Computed values

Formula & System & Theory & Remark & Smallest-magnitude principal value of the ³¹P hyperfine tensor [MHz] & Median-magnitude eigenvalue of A(³¹P) [MHz] & Largest-magnitude principal value of the ³¹P hyperfine tensor [MHz] \\
\hline
gallium phosphide (GaP) & Ga-site Hf, charge 0, spin 1/2, about D2 symmetry, nucleus: P with 4 Ga at 2.35 to 2.36 Å, 5.99 Å from the atom with the most spin, mean of 4 alike & HSE06 hybrid DFT & the isotropic part lacks core polarization & 13.3 & 13.7 & 18.0 \\